Simulation summary

CdPb3SSe3 (#99) / vdW-DF2 (remark: without LO-TO splitting) / highest Γ-point phonon frequency: 150 cm^-1